Calculated properties

According to r2SCAN+rVV10, MoCl5 adsorbed on AlN(0001), with NH2 on three in four of the top Al atoms and NH3 on the rest (1.00 nm² cell) (remark: includes a surface proton's move; the polar slab has an unscreened field) has a shortest adsorbate–surface Mo–N distance (Mo of the adsorbate, N of the surface) of 1.83 Å, a shortest adsorbate–surface Cl–H distance (Cl of the adsorbate, H of the surface) of 1.93 Å, a largest Mo-Cl bond stretch on adsorption of 9 % and a net molecular charge in the adsorbed state (Bader partitioning) of -0.87 e.